Computed values

Formula	Symmetry	Case	Method	Mean electron mass [electron masses]	measured
Al2Ga2P3As	Pm	+1.6% uniaxial strain along [100], other dimensions held	PBEsol	0.25	-
Hf2SnSiO8	I-4m2	-1.2% uniaxial strain along [110]	PBE	0.54	-
Mg2ZnSTe2	P3m1, trigonal	-	LDA	0.12	-
4H-gallium monoselenide	-	-	PBE+D3(BJ)	0.11	GaSe (hexagonal, P63/mmc): electron mass 1.6 m_e (along c)